Simulation summary

tetragonal dinickel boride (I4/mcm, #140), +2.4% uniaxial strain along [001], other dimensions held by PBEsol -> near-Fermi-level density of states (DOS, window half-width ≈ 0.2 eV) 0.600 states/eV per atom, E_strained − E_unstrained 5.812 meV/atom, uniaxial stress σ (positive in tension) 8.905 GPa